Compound & Theory & Remark & Zero-frequency dielectric constant \\
\hline
glassy HfO$_{2}$-MgO-Al$_{2}$O$_{3}$ (molar ratio 66:30.9:3.1) & DFT-r2SCAN & a learned potential made the glass & 16.0 \\